Simulation summary

compound; symmetry; theory; result
ScBiSe₂Te; R3m, no. 160; PET-OMat-S+D3(BJ) (machine-learned potential); "shear modulus (Hill average) 28.46 GPa; Young's modulus (Hill average) 71.50 GPa; elastic constant C11 86.84 GPa; elastic constant C12 25.85 GPa; elastic constant C13 32.75 GPa; elastic constant C33 83.07 GPa"
GeSi3C4; Pm; DFT-PBEsol; computed band gap 0.00 eV